| formula | symmetry | theory | result |
|---|---|---|---|
| AgCo₄Nb | F4̄3m | DFT-r2SCAN | lightness in the CIE L*a*b* color space 80; a* value 4; CIE 1976 b* coordinate -1; CIELAB chroma C* 4 |
| MoFe5Pt6 | Immm | DFT-r2SCAN | volume per atom 14 Å^3/atom |
| AgIn₄PdSr₂ | Amm2 | DFT-r2SCAN | lightness in the CIE L*a*b* color space 80; a* value -2; CIE 1976 b* coordinate 0.00; CIELAB chroma C* 2 |
| Na₄Sb₂Sr | R3̄m | r2SCAN+rVV10 | calculated smallest direct gap 1.32 eV; calculated band gap in the presence of spin-orbit coupling 1.18 eV |
| Hf₃Si | Pm3̄m | DFT-r2SCAN | absorption cross section per unit volume of a small sphere in water from 400 to 700 nm 15 μm²/μm³; absorption cross section per unit volume of a small sphere in water from 700 to 1350 nm 4.2 μm²/μm³ |
| BaCa₂O₈V₂ | R3̄m | DFT-r2SCAN | mh* (ab plane) 2.5 m_e; c-axis hole mass mh,c 6.2 m_e |
| Ti3Mo2Pd | P4/mmm | DFT-r2SCAN | molybdenum electric field gradient (Vzz) 4.83 ×10²¹ V/m²; Mo quadrupolar asymmetry parameter ηQ 0.00; magnitude of CQ(Mo) 2.57 MHz; position of the highest-frequency peak in the molybdenum NQR spectrum 0.771 MHz; palladium electric field gradient (Vzz) -8.60 ×10²¹ V/m²; Pd quadrupolar asymmetry parameter ηQ 0.00 |
| Hf₂N₂O | P1 | DFT-HSE06 | calculated smallest direct gap 3.20 eV; calculated band gap in the presence of spin-orbit coupling 3.15 eV; calculated lowest direct bandgap including spin-orbit interaction 3.20 eV |
| Au₂Ba₇In₂ | Cmmm | DFT-r2SCAN | density of states at the Fermi level 1.02 per eV per atom |
| Cu₂MgSc₂ | P4/mbm | DFT-r2SCAN | hyperbolic spectral bandwidth Δ(ħω) 0.00 eV; average interband contribution to Im(ε) in the 800–2500 nm range 36 |
| BaZn3V2O8(OH)2 | R-3m | DFT-r2SCAN | average Bader volume per Ba atom 25.5 Å3; average Bader volume per Zn atom 8.6 Å3; average Bader volume per V atom 7.5 Å3; average Bader volume per O atom 14.4 Å3; average Bader volume per H atom 1.3 Å3 |
| Rb4KH5 | Immm | r2SCAN+rVV10 | E_above_hull 3 meV per atom; cohesive energy (E_coh) 1.87 eV atom⁻¹; ρ 2.52 g/cm³ |
| P₃Ra | C2/m | r2SCAN+rVV10 | NN P–P separation 2.19 Å; minimum Ra–P interatomic distance 3.31 Å |
| LaP₂Ru | P2₁/m | DFT-r2SCAN | worst-axis ρ0λ 53.8 ×10⁻¹⁶ Ω m² |
| HgPu2Br6 | C2/m | r2SCAN+rVV10 shifted to the HSE06 gap | refractive index n (λ → ∞) 1.92; ε∞ 3.68; optical constant n at 589 nm 2.11; optical birefringence (λ → ∞) 0.075; birefringence at 589 nm 0.184; direct absorption onset at α = 1 μm⁻¹ 2.10 eV |
| CH₅ClN₆ | P2₁/c | r2SCAN+rVV10 shifted to the HSE06 gap | direct absorption onset at α = 1 μm⁻¹ 5.52 eV; calculated energy difference ΔE (absorption onset minus band gap) 0.05 eV; direct absorption onset at α = 10 μm⁻¹ 5.74 eV; α_dir(589 nm) 0.00 per μm; η_max of an ideal 0.5 μm thick solar cell (direct transitions only) 0.0 % |
| Ag2PoI4 | I4/m | r2SCAN+rVV10 | energy separation between the two highest valence bands 0.47 eV |
| Cl₈Ga₂PbZr | P2/m | r2SCAN+rVV10 | Zr 4d orbital occupancy per atom 2.4; Cl 3p orbital occupancy per atom 5.4; occupied Cl 3p band centre relative to the VBM -2.92 eV |
| BaBeUS4 | P21/m | DFT-r2SCAN | valence band edge splitting ΔEv between spin channels 0.31 eV; onset of opposite-spin states above the bottom of the conduction band 0.76 eV |
| C₇H₇LaN₂O₈ | P1̄ | r2SCAN+rVV10 shifted to the HSE06 gap | direct absorption onset at α = 1 μm⁻¹ 4.51 eV; calculated energy difference ΔE (absorption onset minus band gap) 0.10 eV; direct absorption onset at α = 10 μm⁻¹ 5.11 eV; α_dir(589 nm) 0.00 per μm; η_max of an ideal 0.5 μm thick solar cell (direct transitions only) 0.0 % |
| CoSi₂Y₂ | C2/m | DFT-r2SCAN | mean net atomic charge of Y from Bader analysis 1.55 e; mean net atomic charge of Co from Bader analysis -0.69 e; mean net atomic charge of Si from Bader analysis -1.20 e |
| LaTi3O7 | P21/m | r2SCAN+U | modulus of elasticity in shear 74.8 GPa; Young's modulus E 193 GPa; Poisson ratio (ν) 0.29; ρ 4.96 g/cm³; bulk modulus under hydrostatic loading 143 GPa; A^U 0.38 |
| Au₄Ir₃La₈Ni | R3̄m | DFT-r2SCAN | plasma energy 3.28 eV; √⟨v_F²⟩ 4.54 ×10⁵ m/s; ρ0λ product 23.4 ×10⁻¹⁶ Ω m²; min. plasma freq. 3.06 eV; max. plasma freq. 3.67 eV; electrical resistivity times electron mean free path (ρ·λ) for transport along the best axis 19.4 ×10⁻¹⁶ Ω m² |
| O₆Sr₂VZr | P1̄ | r2SCAN+U | spacing between the uppermost valence band and the next one of like spin 1.22 eV |